{"compound": "a-Al2O3 surface, F surface density 7.2 nm⁻²", "system": "reaction AlCl* + F* + SiCl4(g) → AlCl2* + SiFCl3(g) at a top Al atom (originally bonded to 2 O and 2 F), 1.11 nm² supercell", "method": "RPBE//r²SCAN+rVV10", "remark": "not checked against measurements; a state may be metastable; one patch of a glass that a learned potential made; the surface is metastable, as it has a lower form", "reaction energy of the ligand's uptake [eV]": -0.22}
{"compound": "amorphous HfO2 with 6.7 F per nm²", "system": "reaction Hf(acac)* + F* + Sn(acac)2(g) → Hf(acac)2* + SnF(acac)(g) at a top Hf atom (originally bonded to 5 F and 1 O), 1.19 nm² cell", "method": "rev-vdW-DF2//r²SCAN+rVV10", "remark": "not checked against measurements; a state may be metastable; crowded by its periodic images; one patch of a glass that a learned potential made; the surface is metastable, as it has a lower form", "reaction energy of the ligand's uptake [eV]": -0.23}